InSn2Te3 (P-3m1), (11-20) surface, 6.6 Å film by r²SCAN -> specific surface energy 0.35 J m⁻²
W3Ti2 (#166), (0001) face, film 13.7 angstroms in thickness by GGA-PBEsol -> work function Φ 3.52 eV
Ca3SiO (#74), hydrogen substitutional on oxygen (HO), substituted fraction x = 1/6 by GGA-PBEsol -> substitutional energy 6.03 eV
ZnAuMg6 (#139) by mBEEF -> near-Fermi-level density of states (DOS, window half-width ≈ 0.2 eV) 0.338 states/eV per atom
tetragonal In2S3 by AM05 (remark: doubtful: it includes the strain energy of another functional's geometry) -> E_form -0.52 eV/atom [lab value: formation enthalpy -355.8 kJ/mol (298 K)]
Na2SrSnCl6 (R3), neutral Sr-on-Na antisite (site 1 of 2), 30-atom cell, from the pure elements by HSE -> E_form -0.79 eV
MoSi2-type AlAu2, (101) face, film 6.2 angstroms in thickness by r2SCAN+SOC -> near-Fermi-level density of states (DOS, window half-width ≈ 0.2 eV) 0.355 states/eV per atom
Y2MgBaO5 (#71), (100) face, film 5.6 angstroms in thickness by SevenNet-0 (machine-learned potential) -> specific surface energy 1.23 J m⁻²